SG4 run on LaZnRhGe2 in I-4m2, Va_Rh[0], 25-atom cell finished: near-Fermi-level density of states (DOS, window half-width ≈ 0.4 eV) = 0.438 states/eV per atom
DFT-PBEsol run on Hf2FeSi2 in C2/m, Va_Hf[0] (10-fold site), 30-atom cell finished: near-Fermi-level density of states (DOS, window half-width ≈ 0.4 eV) = 0.619 states/eV per atom
DFT-HSE06 run on Ca2Zn2Bi3 in P-1 (remark: doubtful: the average over energy may be far from the value at the Fermi level itself, and can even change the other way) finished: near-Fermi-level density of states (DOS, window half-width ≈ 0.4 eV) = 0.068 states/eV per atom
DFT (LDA) run on RuCuCo2Al4 in I4/mmm, Cu_Ru[0], 32-atom cell finished: near-Fermi-level density of states (DOS, window half-width ≈ 0.4 eV) = 0.427 states/eV per atom
DFT-r2SCAN run on BaAu4In6 in P-6m2, neutral Au-on-In antisite (11-fold site), 33-atom cell finished: near-Fermi-level density of states (DOS, window half-width ≈ 0.4 eV) = 0.348 states/eV per atom
SOGGA run on MgZr3 in P4/mmm, Nb substituting for Zr (next to 12 Zr), 1 in 27 finished: near-Fermi-level density of states (DOS, window half-width ≈ 0.4 eV) = 1.017 states/eV per atom
MS-B86bl run on HfPdNiAl in P63mc, Au_Ni, 1 in 8 finished: near-Fermi-level density of states (DOS, window half-width ≈ 0.4 eV) = 0.503 states/eV per atom
DFT-HSE06 run on Ca2Mg3Ga in R-3m, Si substituting for Ga, 25% Si finished: near-Fermi-level density of states (DOS, window half-width ≈ 0.4 eV) = 0.505 states/eV per atom
HSE03 run on Sr4In2N in I41/amd, Hf_Sr (13-fold site), 1 in 16 finished: near-Fermi-level density of states (DOS, window half-width ≈ 0.4 eV) = 0.292 states/eV per atom
DFT-HSE06 run on YAgAl in P31m, Mg substituting for Ag (next to 6 Al and 3 Y), 1 in 9 finished: near-Fermi-level density of states (DOS, window half-width ≈ 0.4 eV) = 0.454 states/eV per atom
DFT-HSE06 run on Hf2As in P31m, Sb substituting for As (site 1 of 2), 1 in 9 finished: near-Fermi-level density of states (DOS, window half-width ≈ 0.4 eV) = 0.574 states/eV per atom
r2SCAN+rVV10 run on PtNiCu2 in I4/mmm finished: near-Fermi-level density of states (DOS, window half-width ≈ 0.4 eV) = 1.240 states/eV per atom